First-principles data

At the r2SCAN meta-GGA level, an O atom (bonded to 2 In, 1 Ga and 1 Zn; 3.25 Å from the defect) at an O vacancy (charge +2; the missing O was bonded to 2 In, 1 Ga and 1 Zn; nearest metals In at 2.2 Å, Ga at 2.3 Å, In at 2.3 Å, Zn at 2.9 Å and Zn at 3.4 Å) in amorphous In-Ga-Zn oxide (In:Ga:Zn = 2:1:3) (remark: not checked against measurements; a learned potential made the glass; includes a lasting rearrangement of the glass; without the cell's charged background, about 0.2 eV higher per unit of positive charge; with the core hole its sign may differ) shows a ΔE$_{B}$(O 1s, initial state) with respect to the pristine-film O average of -0.02 eV and an initial-state O 1s core-level shift (CLS) from the same atom's binding energy in the pristine structure of 0.01 eV. According to CCSD(T)//PBE0-D3(BJ), the gas-phase reaction Ru(C6H6)(cod) → Ru(cod) + C6H6 (cod: 1,5-cyclooctadiene) (remark: not checked against measurements) has a bond-breaking enthalpy at 298 K of 273.5 kJ mol⁻¹. At the HSE06 hybrid DFT level, a single chlorine atom adsorbed on a suspended MoSi$_{2}$N$_{4}$ monolayer (remark: such sites, shapes and spins missed their lab check) shows a height of the Cl atom above the outermost atomic plane (q = 0) of 2.59 Å, a Bader charge on Cl (q = 0) of -0.78 e, a M$_{tot}$ (spin only, q = -1) of 0.0 μB, a nearest-neighbor Cl–Si distance in charge state -1 of 2.08 Å, a height of the Cl atom above the outermost atomic plane (q = -1) of 2.55 Å and a Bader charge on Cl (q = -1) of -0.80 e. According to DFT (PBEsol), ZrO$_{2}$ in the tetragonal P42/nmc phase with 3.12% magnesium and 3.12% molybdenum substitution on the cation sublattice (unstressed, disorder represented by a single Zr$_{30}$MgMoO$_{64}$ quasirandom cell) (remark: not checked against measurements) has a smallest of the three pseudocubic lattice parameters of 5.068 Å, an intermediate axis length of the pseudocubic unit cell of 5.070 Å and a maximum pseudocubic lattice parameter of 5.176 Å. According to HSE06-D3(BJ)//r2SCAN+rVV10 with a ωB97M-V cluster correction, the etch step (*Ge)(*Si)SiCl2 + HCl(g) → (*Si)SiCl3 + *GeH (HCl breaking the Si-Ge back bond; once the site has reacted with 1 Cl2) on (100)-(2×1) Si$_{0.5}$Ge$_{0.5}$ with one Cl on each dimer atom (surface area of 1.22 nm² per cell) (remark: not checked against measurements; includes the strain of a crowded layer; one random arrangement of the alloy) has a pre-reaction adsorption energy, negative for a bound state of -0.18 eV. At the r2SCAN+rVV10 level, the reaction Si-O + NH3 → Si-NH2 + H-O of one molecule with one Si-O bond in amorphous MgSiO3 (at one 1.65 Å bond picked for a low transition state, with the attacked Si bonded to 4 O, and the leaving O to 1 Si and 2 Mg at angles of 93° and 113° to the bond) (remark: a learned potential made the glass) shows a theoretical E$_{g}$ (Γ point, unreacted cell without the molecule) of 4.46 eV, a theoretical Γ-point band gap of the supercell in the pre-reaction complex of 4.74 eV and a theoretical supercell band gap at Γ in the product state of 4.42 eV. According to rev-vdW-DF2, substitutional O on the Se site in a freestanding puckered GeSe monolayer (remark: one charge is never the lowest in HSE06 (negative U); such values missed their lab check) has an acceptor ionization energy (-1/0) of 1.56 eV, a trap depth E$_{c}$ − E$_{t}$ (-1/0) of -0.37 eV and a (0/-1) charge transition level relative to the vacuum level of -3.16 eV. According to r2SCAN meta-GGA, wurtzite-type Al$_{0.67}$Sc$_{0.33}$N with boron substituted on 16.7% of the cation sites ((0001) film, equibiaxial strain +3%, one SQS realization (Al$_{24}$Sc$_{16}$B$_{8}$N$_{48}$), single polarization domain) (remark: not checked against measurements) has a piezoelectric tensor component e$_{33}$ of 3.03 C/m2, a piezoelectric tensor component e$_{31}$ of -0.41 C/m2, a piezoelectric tensor component e$_{15}$ of -0.16 C/m2 and a substrate-clamped piezoelectric coefficient (e$_{31}$,f) of -2.59 C/m2. According to RPBE, the (111) surface of iridium covered by one quarter of a monolayer of sulfur (remark: the added element's arrangement is assumed) has a work function φ of 5.0 eV. At the scalar-relativistic r2SCAN level, an isolated pair of neutral Li and Kr atoms (lowest electronic state found) shows a HOMO energy at 0.1 Å of -3.37 eV, a HOMO energy at 0.125 Å of -3.14 eV, a HOMO energy at 0.15 Å of -3.06 eV, a HOMO energy at 0.2 Å of -3.09 eV, a HOMO energy at 0.25 Å of -3.20 eV and a HOMO energy at 0.3 Å of -3.24 eV. At the DFT (PBEsol) level, a 3-atom Ta cluster on TiN(111), with a full layer of NH in the places of the next N (lowest form found, including any reaction with the surface) (remark: the same calculation in r2SCAN+rVV10 missed its lab check; it reacts with the surface, and a lower structure may well be missing; an idealized termination) shows an energy released per atom when isolated adatoms aggregate into the cluster (positive if exothermic) of -0.15 eV, an E$_{form}$ per atom (vs. bulk metal) of 0.27 eV and a binding energy per atom relative to free atoms (positive = bound) of 8.66 eV. According to HSE06 on r2SCAN geometries, a Ga atom (bonded to 5 O; to 4 O without the defect; 3.50 Å from the defect) at interstitial H (charge -1; as a hydroxyl; nearest metals In at 2.7 Å, In at 2.8 Å, In at 2.9 Å, In at 3.0 Å and Zn at 3.1 Å) in In-Ga-Zn oxide (amorphous, 3:1:1 metal atomic ratio) (remark: such values missed their lab check; a learned potential made the glass; metals trap two of the electrons, and in HSE06 such forms are almost never as stable as charge +1; includes a lasting rearrangement of the glass) has a gallium-71 quadrupolar coupling C_Q of 21.4 MHz. According to r2SCAN meta-GGA, diffusion of the Ni vacancy along the coincidence interface of NiAl(110) with Ru(0001) (8:15 lattice match, 30° rotation, strains of -0.2% and -2.2% in Ru) (remark: this method missed its lab check; an idealized interface) has a defect segregation energy with respect to bulk NiAl (negative = bound) of -0.42 eV. At the r2SCAN+rVV10 level, the Cl_Se + V_Se pair on opposite faces of a free-standing 2H-WSe$_{2}$ monolayer (remark: not checked against measurements) shows an E$_{bind}$ (neutral defects, energy released on pairing) of 0.72 eV. According to DFT (PBEsol), B diffusion along the Σ5 (310)[001] symmetric tilt grain boundary in bcc W (remark: the same calculation in r2SCAN missed its lab check) has a diffusion barrier of interstitial B along [001] of 2.80 eV and a diffusion barrier of interstitial B along [1$\bar{3}$0] of 2.80 eV. At the LAK on r2SCAN geometries level, an O atom (bonded to 3 Ga at 1.86 to 1.91 Å) (the higher in coupling of 2 such) in amorphous Ga$_{2}$O$_{3}$ (defect-free, melt-quenched sample 2) (remark: such values missed their lab check; a learned potential made the glass) shows an electric quadrupole coupling constant C_Q of the O-17 nucleus of 5.63 MHz. According to rev-vdW-DF2//r2SCAN+rVV10, the reaction PH2* → PH* + H* (decomposition of an adsorbed fragment; the group's H moves to a surface C atom that is bonded to its site) at two bonded surface atoms (Si-PH2 and bare C) on otherwise H-covered (11$\bar{2}$0) surface of 4H-SiC (A = 1.07 nm² per surface cell) (remark: r2SCAN+rVV10 missed its lab check on barriers) has an E$_{act}$ of 0.91 eV and an E$_{a}$,rev of 1.73 eV. At the r2SCAN-D4//ωB97X-D3(BJ) level, the GeF$_{2}$Br + Br⁻ channel of DEA to gaseous GeF$_{2}$Br$_{2}$ (remark: not checked against measurements) shows a thermodynamic threshold energy at 0 K of -0.09 eV. According to rev-vdW-DF2 with HSE06 band edges, Mg on B's site in cubic BAs (space group F-43m) (with the pure elements as reservoirs) (remark: not checked against measurements) has an energy of defect formation with the Fermi level at the gap centre of 2.49 eV and a stable charge state q at midgap E$_{F}$ of -1 e. According to ωB97M-V/SMD//B3LYP-D4 with no outer waters, [Al(C$_{2}$HO$_{4}$)(H$_{2}$O)$_{4}$]²⁺ in aqueous solution (octahedral, singlet, ligand bound by 2 carboxyl O, protonated at carboxyl O; ligand, in any protonation state: oxalate) has an intrinsic atomic orbital partial charge on aluminum of 1.56 e, an intrinsic atomic orbital charge on the oxalate ligand of -0.49 e, an average IAO charge per water ligand of 0.23 e and an IAO charge on the most positive H of 0.464 e. At the B2GP-PLYP-D3(BJ)//ωB97X-D3(BJ) level, the dissociative attachment process e + SnCl$_{3}$(NiPr$_{2}$) → Cl + SnCl$_{2}$(NiPr$_{2}$)⁻ in the gas phase (remark: not checked against measurements) shows a thermodynamic threshold energy at 0 K of 0.17 eV. According to PBEsol ΔSCF on r2SCAN+rVV10 geometries, a C atom (bonded to 3 H and N; C-N 1.50 Å) of intact adsorbed Hf(NEtMe)4 on dehydrated a-SiO$_{2}$ (strained, exposed Si sites, 1.4 free OH nm⁻²) (adsorption density 0.69 nm⁻²) (remark: not checked against measurements; one small patch, and a learned potential made the glass; the surface is metastable, as it has a lower form; at best metastable, as a reacted form is lower) has a ΔBE(C 1s) relative to C bonded to 3 H and 1 N in Hf(NEtMe)4(g) of 0.64 eV. At the r2SCAN-D4//ωB97X-D3(BJ) level, dissociative attachment of a free electron to an isolated NiH molecule producing Ni and H⁻ (remark: not checked against measurements; the double hybrid and the other functionals disagree; an electronic state is unsure) shows a thermodynamic threshold energy at 0 K of 2.12 eV. At the r2SCAN+rVV10//rev-vdW-DF2 level, TaI$_{5}$* + H* → TaI$_{4}$* + HI* on Si-terminated TaSi$_{2}$(10$\bar{1}$2) (remark: the same calculation in rev-vdW-DF2 missed its lab check; the barrier may be far too high, as the path may not begin at the reactant's lowest pose; only an estimate, as no saddle converged) shows an activation energy relative to the separately adsorbed reactants of 2.55 eV.